Simulation summary

Within LAK on r2SCAN geometries, an In atom (bonded to 6 O; 3.83 Å from the defect) at an O vacancy (charge 0; the missing O was bonded to 3 In; nearest metals In at 1.5 Å, In at 1.9 Å, In at 2.7 Å, In at 2.8 Å and Zn at 2.9 Å) in amorphous In-Zn oxide (In:Zn = 5:1) (remark: such values missed their lab check, which had only other elements; a learned potential made the glass; the sign means little, as η is near 1) is found to have a ¹¹⁵In nuclear quadrupole coupling constant (C_Q) of 173 MHz.
An In atom (with a share of the trapped electrons; neighbours O at 2.12, 2.15, 2.21 and 2.33 Å; nearest metal Ga at 2.63 Å; 1.85 Å from the defect) at an O vacancy (charge 0; the missing O was bonded to 1 In and 2 Ga; nearest metals Ga at 1.4 Å, In at 1.9 Å, Ga at 2.2 Å, In at 3.6 Å and Ga at 3.7 Å) in amorphous In-Ga-O with In:Ga = 1:1 was studied in HSE06 on r2SCAN geometries (remark: such values missed their lab check, which had only other elements; a learned potential made the glass; the sign means little, as η is near 1), where its ¹¹⁵In nuclear quadrupole coupling constant (C_Q) equals -317 MHz and its quadrupolar asymmetry parameter η$_{Q}$ equals 0.99.
Within r2SCAN, an In atom (bonded to 6 O; 3.94 Å from the defect) at an O vacancy (charge +2; the missing O was bonded to 3 In and 1 Ga; nearest metals In at 2.1 Å, In at 2.2 Å, In at 2.6 Å, Ga at 2.6 Å and In at 3.6 Å) in amorphous In-Ga-O with In:Ga = 3:1 (remark: such values missed their lab check, which had only other elements; a learned potential made the glass) is found to have a ¹¹⁵In nuclear quadrupole coupling constant (C_Q) of -233 MHz and a quadrupolar asymmetry parameter η$_{Q}$ of 0.54.
An In atom (bonded to 5 O; to 6 O without the defect; 2.58 Å from the defect) at an O vacancy (charge 0; the missing O was bonded to 4 In; nearest metals In at 1.9 Å, In at 2.3 Å, In at 2.6 Å, In at 2.6 Å and In at 2.8 Å) in amorphous indium gallium zinc oxide with an atomic ratio of In:Ga:Zn = 3:1:1 was studied in HSE06 on r2SCAN geometries (remark: such values missed their lab check, which had only other elements; a learned potential made the glass; it may ionize in a larger cell), where its ¹¹⁵In nuclear quadrupole coupling constant (C_Q) equals -271 MHz.
An In atom (with a share of the trapped electrons; neighbours O at 2.11, 2.12, 2.13 and 2.18 Å; nearest metal Zn at 2.83 Å; 2.09 Å from the defect) at an O vacancy (charge 0; the missing O was bonded to 3 In and 1 Zn; nearest metals Zn at 1.5 Å, In at 2.1 Å, In at 2.1 Å, In at 2.6 Å and In at 3.5 Å) in amorphous In-Ga-Zn oxide (In:Ga:Zn = 2:1:1) was studied in r2SCAN (remark: such values missed their lab check, which had only other elements; a learned potential made the glass; it may ionize in a larger cell), where its ¹¹⁵In nuclear quadrupole coupling constant (C_Q) equals 141 MHz and its quadrupolar asymmetry parameter η$_{Q}$ equals 0.60.
An In atom (bonded to 6 O at 2.15 to 2.41 Å) in amorphous In-Ga-O with In:Ga = 2:1 (defect-free, melt-quenched sample 8) was studied in r2SCAN with semicore states (remark: such values missed their lab check, which had only other elements; a learned potential made the glass), where its ¹¹⁵In nuclear quadrupole coupling constant (C_Q) equals -156 MHz.
An In atom (with a share of the trapped electrons; neighbours O at 2.13, 2.18, 2.18 and 2.31 Å; nearest metal In at 2.78 Å; 2.52 Å from the defect) at interstitial H (charge -1; as a hydroxyl; nearest metals In at 2.5 Å, In at 2.5 Å, In at 2.7 Å, Zn at 2.8 Å and In at 2.9 Å) in amorphous In-Zn oxide (In:Zn = 1:1) was studied in LAK on r2SCAN geometries (remark: such values missed their lab check, which had only other elements; a learned potential made the glass; it may ionize in a larger cell; metals trap two of the electrons, and in HSE06 such forms are almost never as stable as charge +1), where its ¹¹⁵In nuclear quadrupole coupling constant (C_Q) equals -253 MHz and its quadrupolar asymmetry parameter η$_{Q}$ equals 0.72.
An In atom (bonded to 6 O at 2.03 to 2.61 Å) in amorphous In-Zn-O with In:Zn = 2:1 (defect-free, melt-quenched sample 8) was studied in r2SCAN with semicore states (remark: such values missed their lab check, which had only other elements; a learned potential made the glass), where its ¹¹⁵In nuclear quadrupole coupling constant (C_Q) equals -296 MHz.